[DD-PBE0] peroxide defect formed by hole self-trapping (charge state +2) in low-density a-InGaZnO₄ (5.24 g/cm³), Fermi level at the conduction band minimum, against the perfect film (remark: a learned potential made the glass; not checked against measurements, and a related check on crystals missed): standard deviation over sites at the top of the valence band of the formation energy (charge +2) = 0.42 eV
[DD-PBE0] holes self-trapped as a peroxide in the +2 charge state in amorphous indium zinc oxide (In:Zn atomic ratio 1:5), Fermi level at the conduction band minimum, against the perfect film (remark: a learned potential made the glass; not checked against measurements, and a related check on crystals missed): standard deviation over sites at the top of the valence band of the formation energy (charge +2) = 0.39 eV
[DD-PBE0] +2 charged peroxide defect (self-trapped holes) in amorphous Ga₂O₃, Fermi level at the conduction band minimum, against the perfect film (remark: a learned potential made the glass; not checked against measurements, and a related check on crystals missed): standard deviation over sites at the top of the valence band of the formation energy (charge +2) = 0.44 eV
[HISS] peroxide defect formed by hole self-trapping (charge state +2) in amorphous In-Ga-Zn-O (In:Ga:Zn = 2:1:1), Fermi level at the conduction band minimum, against the perfect film (remark: a learned potential made the glass; not checked against measurements, and a related check on crystals missed): standard deviation over sites at the top of the valence band of the formation energy (charge +2) = 0.37 eV
[HSE] self-trapped holes (a peroxide at charge +2) in amorphous In-Ga-Zn oxide (In:Ga:Zn = 3:1:2), Fermi level at the conduction band minimum, against the perfect film (remark: a learned potential made the glass; not checked against measurements, and a related check on crystals missed): standard deviation over sites at the top of the valence band of the formation energy (charge +2) = 0.30 eV